{"formula": "α-quartz silicon dioxide", "sg": "P3₂21, No. 154", "case": "arsenic substitutional on silicon complexed with a carbon substitutional on silicon (AsSi–CSi), charge +1, C1 symmetry", "xc": "r²SCAN", "mean distance from C to 3 O neighbours (for the defect's C) [Å]": 1.283, "net spin moment [μB]": 0}
{"formula": "monoclinic gallia", "case": "carbon substitutional on oxygen complexed with a zinc substitutional on gallium (CO–ZnGa), charge +3, at a 4-fold site of Ga and a 3-fold site of O, C1 symmetry", "xc": "HSE06 at r2SCAN's lattice", "mean distance from C to 3 O neighbours (for the defect's C) [Å]": 1.282}
{"formula": "α-aluminium oxide", "sg": "R-3c, No. 167", "case": "carbon substitutional on aluminum (CAl), charge +1, C3 symmetry", "xc": "PBEsol at r2SCAN's lattice", "mean distance from C to 3 O neighbours (for the defect's C) [Å]": 1.302}